Simulation summary

4H-carborundum in P6₃mc, No. 186, Cl_C–Ti_Si, 4H polytype, charge 0, spin 1/2, on the quasi-cubic site of C and the quasi-cubic site of Si, about Cs symmetry, nucleus: C with 3 Si at 1.84 to 1.87 Å and 1 Ti at 1.96 Å, 1.96 Å from the atom with the most spin
functional: HSE06
remark: the ground state is unsure
¹³C hyperfine A-tensor eigenvalue closest to zero: -7.61 MHz
principal ¹³C hyperfine coupling constant of intermediate magnitude: -9.30 MHz
largest-magnitude principal value of the ¹³C hyperfine tensor: -10.4 MHz
core spin-polarisation contribution to the ¹³C Fermi contact term: 2.92 MHz

C in Fd-3m, Li on C's site, charge 0, spin 3/2, about C3v symmetry, nucleus: C with 3 C at 1.48 Å and 1 Li at 1.74 Å, with the most spin
functional: HSE06
¹³C hyperfine A-tensor eigenvalue closest to zero: 7.83 MHz
principal ¹³C hyperfine coupling constant of intermediate magnitude: 7.83 MHz
largest-magnitude principal value of the ¹³C hyperfine tensor: 74.4 MHz
core spin-polarisation contribution to the ¹³C Fermi contact term: -26.0 MHz